## MgYIr2Ga2 (space group P-3m1)
rev-vdW-DF2 results
DOS near EF (about ±0.2 eV): 0.361 states/eV per atom